formula	symmetry	system	theory	remark	classical activation energy for electron capture at charge +2, from the CC diagram [eV]	Marcus activation energy for electron capture by the defect in charge state +2 [eV]
bixbyite In2O3	Ia-3	Ti on In's site next to a vacancy of In, on the In site with 6 O neighbours at a mean 2.18 Å and the In site with 6 O neighbours at a mean 2.19 Å, net spin 2 μB at charge +2 and 1 μB at charge +1	HSE06	the same atoms are lower as another defect; from an extrapolated curve; such barriers missed their lab check, and real ones can be far lower	0.21	0.29